DFT results

crystal & space group & functional & long-wavelength refractive index & optical dielectric constant & n(589 nm) & photon energy at which the direct absorption coefficient reaches 1 μm⁻¹ [eV] & theoretical optical absorption onset relative to Eg [eV] & photon energy at which the direct absorption coefficient reaches 10 μm⁻¹ [eV] \\
\hline
cubic AgCu3Ta4O12 & Im-3, No. 204 & r²SCAN shifted to the HSE06 gap & 2.78 & 7.71 & 2.63 & 1.33 & 0.08 & 1.59 \\